Computed values

Calculations on interstitial H near the interface of Al2O3 on Ge(001) (0.9 Å into the amorphous Al2O3 from interface 1, the upper (001) face of Ge against Al2O3, bonded to 1 O at charge +1, bonded to 1 O at charge -1) with DFT-HSE06 (remark: one site in one model; a metastable level; includes a wider rearrangement of the stack; the H stays a proton, with its electrons on the stack's own atoms; this method missed its lab check) yield a thermodynamic transition level ε(+1/0) relative to the Ge valence band maximum of 0.54 eV, a (+1/0) charge transition level below the CBM of Ge of 0.12 eV, a thermodynamic charge-state transition energy (+1/0) measured from the valence band top of amorphous Al2O3 of 2.82 eV and a separation between the amorphous Al2O3 conduction-band edge and the +1/0 trap level, EC − Et of 2.62 eV.